DFT results

Pb<sub>2</sub>ScSbO<sub>6</sub> (R3, no. 146); r2SCAN with the gap of HSE06, with independent particles; extinction coefficient κ of the film at a wavelength of 193 nm 1.38; film RI at 193 nm 2.87
ilmenite-type ZnTiO<sub>3</sub>; r2SCAN with the gap of HSE06, with independent particles; extinction coefficient κ of the film at a wavelength of 193 nm 1.26; film RI at 193 nm 2.16
NiSc<sub>4</sub>N<sub>4</sub>H (Immm, no. 71); r2SCAN, with independent particles; extinction coefficient κ of the film at a wavelength of 193 nm 1.60; film RI at 193 nm 2.24
KTl2Cl3 (Cmmm); r2SCAN with the gap of HSE06, with independent particles; extinction coefficient κ of the film at a wavelength of 193 nm 1.34; film RI at 193 nm 1.73
As<sub>2</sub>O<sub>2</sub>S (P1, no. 1); r2SCAN+rVV10 with the gap of HSE06, with independent particles; extinction coefficient κ of the film at a wavelength of 193 nm 1.20; film RI at 193 nm 2.24
As1 Br2 Y2 (R-3m, No. 166); r2SCAN, with independent particles; extinction coefficient κ of the film at a wavelength of 193 nm 1.36; film RI at 193 nm 2.05
YIrH<sub>6</sub> (F-43m, no. 216); r2SCAN with the gap of HSE06, with independent particles; extinction coefficient κ of the film at a wavelength of 193 nm 0.61; film RI at 193 nm 3.51
Pd<sub>4</sub>O<sub>2</sub>BrCl<sub>3</sub> (Imm2, no. 44); r2SCAN with the gap of HSE06, with independent particles; extinction coefficient κ of the film at a wavelength of 193 nm 1.15; film RI at 193 nm 2.16
Hf<sub>2</sub>RhIr (Cmcm, no. 63); r2SCAN, with independent particles; extinction coefficient κ of the film at a wavelength of 193 nm 2.49; film RI at 193 nm 1.86; thickness for OD 3 at 193 nm 43 nm
Hf3ReRh2 (P4/mmm); r2SCAN, with independent particles; extinction coefficient κ of the film at a wavelength of 193 nm 2.68; film RI at 193 nm 1.91; thickness for OD 3 at 193 nm 39 nm
FePdP (P-62m, no. 189); r2SCAN, with independent particles; extinction coefficient κ of the film at a wavelength of 193 nm 1.90; film RI at 193 nm 2.26
AgTaO<sub>3</sub> (R-3c, no. 167); r2SCAN with the gap of HSE06, with independent particles; extinction coefficient κ of the film at a wavelength of 193 nm 1.21; film RI at 193 nm 2.41
Ta<sub>2</sub>Nb<sub>8</sub>O<sub>7</sub> (P4/mmm, no. 123); r2SCAN, with independent particles; extinction coefficient κ of the film at a wavelength of 193 nm 2.07; film RI at 193 nm 1.52; thickness for OD 3 at 193 nm 52 nm
ZnSn<sub>2</sub>Cl<sub>6</sub> (P-1, no. 2); r2SCAN with the gap of HSE06, with independent particles; extinction coefficient κ of the film at a wavelength of 193 nm 1.35; film RI at 193 nm 1.89
Hf<sub>5</sub>AuBi<sub>2</sub> (I4/mcm, no. 140); r2SCAN, with independent particles; extinction coefficient κ of the film at a wavelength of 193 nm 2.46; film RI at 193 nm 2.12; thickness for OD 3 at 193 nm 43 nm
NiAs-type IrSn (P6<sub>3</sub>/mmc, no. 194); r2SCAN, with independent particles; extinction coefficient κ of the film at a wavelength of 193 nm 2.46; film RI at 193 nm 1.60; thickness for OD 3 at 193 nm 44 nm
Re<sub>2</sub>AgB<sub>3</sub> (P-3m1, no. 164); r2SCAN+rVV10, with independent particles; extinction coefficient κ of the film at a wavelength of 193 nm 2.17; film RI at 193 nm 1.98; thickness for OD 3 at 193 nm 49 nm
CoMn<sub>5</sub>N<sub>4</sub> (P4/mmm, no. 123); r2SCAN, with independent particles; extinction coefficient κ of the film at a wavelength of 193 nm 1.61; film RI at 193 nm 1.62
LaCu<sub>7</sub>O<sub>12</sub> (Im-3, no. 204); r2SCAN+U with the gap of HSE06, with independent particles; extinction coefficient κ of the film at a wavelength of 193 nm 1.23; film RI at 193 nm 0.64
GaAl<sub>3</sub>O<sub>6</sub> (P-1, no. 2); r2SCAN with the gap of HSE06, with independent particles; extinction coefficient κ of the film at a wavelength of 193 nm 0.08; film RI at 193 nm 1.99
Sn<sub>4</sub>TeSe<sub>3</sub> (Pm, no. 6); r2SCAN+rVV10 with the gap of HSE06, with independent particles; extinction coefficient κ of the film at a wavelength of 193 nm 2.25; film RI at 193 nm 1.02
Pd5GaI2 (I4/mmm); r2SCAN, with independent particles; extinction coefficient κ of the film at a wavelength of 193 nm 1.27; film RI at 193 nm 1.87
BiInN<sub>2</sub> (Pnma, no. 62); r2SCAN+rVV10 with the gap of HSE06, with independent particles; extinction coefficient κ of the film at a wavelength of 193 nm 1.67; film RI at 193 nm 1.96
Ta<sub>5</sub>Sn<sub>2</sub>Ge (I4/mcm, no. 140); r2SCAN, with independent particles; extinction coefficient κ of the film at a wavelength of 193 nm 2.15; film RI at 193 nm 2.29; thickness for OD 3 at 193 nm 48 nm